DFT results

Q: What does r2SCAN molecular dynamics give for one impact of a neutral 25 eV Ar atom on bare amorphous InGaZnO4 (incident along the normal, aimed at a point 0.1 Å from the middle of the widest gap between the top atoms, on a line that passes 1.13 Å from O 1.8 Å below the top and 1.83 Å from Zn 2.4 Å below the top, slab at 0 K) (remark: not checked against measurements; one trajectory, not a mean; a learned potential made the glass)?
A: The exit angle of the reflected Ar (from the normal) is 45 degrees and the scattering angle of the reflected Ar (from its incident direction) is 135 degrees.